First-principles data

Q: What does DFT (PBE) give for Nb2Ta2CN3 (#187) (remark: doubtful)?
A: The density of electronic states g(E) within roughly 0.2 eV on either side of the Fermi level is 0.383 states/eV per atom.

Q: What does rSCAN give for ScSi2TaO8 (I-4m2) (+1.5% biaxial strain in the (110) plane)?
A: The calculated minimum direct band gap is 4.349 eV.